First-principles data

Calculations on Mn replacing Mo at the coincidence heterointerface of the tetragonal polymorph of MoSi2, (110) face, and the Ti-terminated (111) face of TiN (most favorable segregation site, 1 solute per 0.71 nm², supercell with 4:9 surface cells, rotation angle 0.1°, in-plane strains in TiN of 0.9% and 0.6%) with r²SCAN (remark: an idealized interface, with no sites tried inside the TiN) yield a shortest Mn-Si distance from the solute of 2.42 Å, a shortest Mn-Ti distance from the solute of 2.51 Å, a shortest Mn-Mo distance from the solute of 3.09 Å, a Bader charge of the Mn solute of 0.00 e, a Hirshfeld magnetic moment of the Mn solute of 1.99 μB and a Voronoi volume of the Mn solute of 13.2 Å³.